r2SCAN gives H_i near the HfO2/GaAs(001) interface with Ga termination (5.4 Å into the GaAs from interface 2, the lower cation-terminated (001) face of GaAs against HfO2, bonded to 1 As + 1 Ga at charge +1, bonded to 1 Ga at charge -1) (remark: one site in one model; its depth differs with its charge; the same calculation in HSE06 missed its lab check) a transition level above valence band of GaAs (+1/-1) of 0.61 eV.